Calculated properties

Calculations on the (11-20) surface of Co4NiCu [P3m1] (7.4 Å film) with r²SCAN yield a total magnetic moment per atom of 1.4 μB/atom.